Computed values

Task: estimate the PBE+D3(BJ) result for Hf3S3TeSe2 (P31m).
Answer: formation enthalpy -1.42 eV per atom

Q: What does r2SCAN meta-GGA give for LaYLuScO6 (R3)?
A: The formation enthalpy is -3.77 eV per atom.